compound  symmetry  theory  bulk modulus [GPa]  expt.
skutterudite cobalt triarsenide  -  r2SCAN  124  bulk modulus 101 GPa (skutterudite)
CdZn4Te4S  Imm2, No. 44  r2SCAN+rVV10  54  -